Calculated properties

DFT (LDA) run on perovskite-phase BaTiO₃, R3m phase, (111) film, biaxial strain of 0%, a ≤ b ≤ c in pseudocubic notation (remark: not checked against measurements; functionals give different space groups) finished: lattice constant a = 3.943 Å, lattice constant b = 3.950 Å, lattice constant c = 3.950 Å, volume per formula unit = 61.52 Å³, mean bond angle at the anions that join octahedra = 174.2 degrees, largest deviation of a cell angle from 90° = 0.1 degrees
DFT-PBEsol run on orthorhombic Pca2₁ ZrO₂, (011) growth plane, +2% biaxial strain (remark: not checked against measurements) finished: lattice constant a = 5.362 Å, lattice constant b = 5.054 Å, lattice constant c = 5.087 Å